When InAl3PAs3 [P3m1] is calculated with DFT-HSE06, the calculated band gap is 1.76 eV.

When Hg substituting for Ga in Cu2Ga2SeTe3 [C2] (1 in 8) is calculated with DFT-HSE06, the calculated largest gap near EF is 1.087 eV and the calculated occupied-unoccupied gap is 0.000 eV.

When HfFeP [Pnma] is calculated with TM, the DOS near EF (about ±0.4 eV) is 0.655 states/eV per atom.

When lithium substituting for magnesium (Li_Mg) (4-fold site) in Mg2Ge [P31m] (1 out of 18) is calculated with DFT-r2SCAN, the substitution energy E_sub is -0.26 eV.